DFT results

Compound, Space group, Functional, "⟨d_NN⟩ (Cd site, 5-fold coordination) [Å]"
monoclinic CsCdAs, No. 12, r2SCAN, 2.791